{"compound": "Ag2ZnSiS4", "space_group": "I-42m", "method": "r²SCAN+rVV10", "mass density [g cm⁻³]": 4.44, "cohesive energy per atom [eV/atom]": 3.71, "observed": "Ag2ZnSiS4 (monoclinic, Pc): density 4.366 g/cm³ (calculated from X-ray cell)"}